Calculations on Ga_Zn in AgZnGaS3 (space group Cm) with r²SCAN with HSE06 band edges yield an E(+/0) - E_VBM of 1.90 eV and a donor ionization energy (+/0) of 0.03 eV.
With HSE06 hybrid DFT, we obtain for Mn_Zr in 1T-ZrSe2 an acceptor ionization energy (0/−) of 0.30 eV and an E_CBM - E(0/−) of 0.66 eV.
Calculations on In vacancy in In2AlN3 (space group Cmc21) with HSE06 hybrid DFT (remark: further charges may be stable) yield an E(−/2−) - E_VBM of 1.68 eV and an E_CBM - E(−/2−) of 0.38 eV.
With HSE06 hybrid DFT, we obtain for F_O in Na4MgTeO6 (space group C2) (4c lattice site at (0.24, 0.35, 0.71) in reduced coordinates) an E(+/0) - E_VBM of 3.40 eV, a donor ionization energy (+/0) of 1.21 eV, an acceptor ionization energy (0/−) of 3.74 eV and an E_CBM - E(0/−) of 0.87 eV.
Calculations on N_O in pyrite-type SnO2 with HSE06 hybrid DFT (remark: further charges may be stable) yield an E(3+/+) - E_VBM of 1.25 eV, an E_CBM - E(3+/+) of 1.32 eV, an E(+/0) - E_VBM of 1.91 eV, a donor ionization energy (+/0) of 0.66 eV, an acceptor ionization energy (0/−) of 2.52 eV and an E_CBM - E(0/−) of 0.05 eV.
Calculations on the (W_Hf + Sc_Hf) complex in monoclinic HfO2 with PBE0 yield an E(2+/+) - E_VBM of 0.54 eV, an E(+/0) - E_VBM of 3.41 eV, an acceptor ionization energy (0/−) of 4.10 eV and an E(−/2−) - E_VBM of 5.50 eV.
Calculations on Dy_Zn in Zn3BeSe4 (space group I-42m) (2a (0, 0, 0)) with HSE06 hybrid DFT (remark: further charges may be stable; 4f levels left out) yield an E(+/−) - E_VBM of 2.87 eV and an E_CBM - E(+/−) of 0.10 eV.
Calculations on Mg_Mo in tetragonal Sr2MgMoO6 with HSE06 hybrid DFT yield an E(+/−) - E_VBM of 1.25 eV, an E_CBM - E(+/−) of 2.29 eV, an E(−/3−) - E_VBM of 1.53 eV, an E_CBM - E(−/3−) of 2.01 eV, an E(3−/4−) - E_VBM of 2.03 eV and an E_CBM - E(3−/4−) of 1.51 eV.
With HSE06 hybrid DFT, we obtain for C on N's site in Hf3O3N2 (space group Cm) (site 2a at 0.56 0 0.36) (remark: further charges may be stable) an E(3+/−) - E_VBM of 1.51 eV and an E_CBM - E(3+/−) of 3.04 eV.
Calculations on Vac_Ag in AgMgAsO4 (space group I-4) with r²SCAN with HSE06 band edges (remark: further charges may be stable) yield an acceptor ionization energy (0/−) of 1.75 eV and an E_CBM - E(0/−) of 1.77 eV.
Calculations on a vanadium interstitial in InVO4-V with HSE06 hybrid DFT (remark: further charges may be stable) yield an E(5+/4+) - E_VBM of 1.56 eV, an E_CBM - E(5+/4+) of 1.48 eV, an E(4+/+) - E_VBM of 1.65 eV and an E_CBM - E(4+/+) of 1.38 eV.
Calculations on N_O in GaVO4 (space group Cmcm) (8g site at (0.23, 0.98, 0.25)) with r²SCAN with HSE06 band edges (remark: further charges may be stable) yield an acceptor ionization energy (0/−) of 2.30 eV and an E_CBM - E(0/−) of 2.46 eV.